[BEEF-vdW] TaMoN2 in Pmm2, Pmm2 order with 50% unlike pairs: density of states within about 0.4 eV of the Fermi energy = 0.401 states/eV per atom
[DFT-r2SCAN] double perovskite tricalcium tungstate, at 3 GPa: calculated smallest direct gap = 3.851 eV
[DFT-r2SCAN] Ga₄Al₂N₅P in Cm: lattice constant a = 12.14 angstrom, unit cell dimension b = 3.272 angstrom, c-axis lattice parameter = 7.770 angstrom, crystal density = 4.834 g/cc, mean nearest-neighbor separation = 1.961 angstrom, interaxial angle β in the conventional cell = 105.1 degrees
[DFT-PBEsol] Sc₂PtCu₂ in I4/mmm: B_0 = 130 GPa
[SevenNet-0 (machine-learned potential)] U₂Ni₃Al in P6₃/mmc, +0.8% uniaxial strain along [11-20]: average volume per atom = 15 A^3/atom
[LAK] Nb₂MoAl in P4₂/mmc: density of states within about 0.4 eV of the Fermi energy = 0.678 states/eV per atom
[SevenNet-0 (machine-learned potential)] LaErCu₂Si₂ in P3̄m1: average volume per atom = 20 A^3/atom
[DFT (LDA)] HfTi₅C₄ in P3m1, at 16 GPa: density of states within about 0.2 eV of the Fermi energy = 0.336 states/eV per atom